First-principles data

| Compound | Space group | Case | Theory | Electron affinity (EA) [eV] |
|---|---|---|---|---|
| Ba4P2O | I4/mmm | (101) surface, ending in half a plane of BaO over Ba, from the bulk band edges | HSE | 1.05 |